DFT results

amorphous InGaZnO4 with a low mass density of 5.53 g cm⁻³, O atom (bonded to 1 In and 2 Ga; 3.87 Å from the defect) at interstitial H (charge -1; as H on metal; nearest metals Ga at 1.7 Å, Ga at 2.0 Å, Zn at 2.9 Å, Ga at 2.9 Å and Ga at 3.4 Å) by r²SCAN (remark: not checked against measurements; a learned potential made the glass; usually not the lowest form at this charge; includes a lasting rearrangement of the glass; without the cell's charged background, about 0.2 eV higher per unit of positive charge; with the core hole its sign may differ) -> initial-state O 1s core-level binding energy shift relative to the O average in the defect-free film -0.35 eV, change in the atom's initial-state O 1s binding energy on introducing the defect -0.33 eV